Computed values

r2SCAN+rVV10 run on 2H-MoSe2 (P63/mmc) with a substitutional Ta_Mo density of 3.2×10²⁰ cm⁻³ (2% of the Mo sublattice), bulk layered crystal, periodic array of neutral dopants, at the undoped r2SCAN+rVV10 lattice, site symmetry -6m2 (remark: not checked against measurements) finished: mean Ta nearest-neighbour bond length = 2.563 Å, magnitude of the Ta off-centring from the lattice site = 0.00 Å, mean NN distance d_NN of the replaced atom (undoped host) = 2.530 Å